First-principles data

PET-OMat-S (machine-learned potential) predicts that FePTe (P2₁/c) has a ΔEf of -0.4 eV per atom. LDA gives ZrIrAuZn intermetallic (I4̄m2) a ΔEf of -0.5 eV per atom.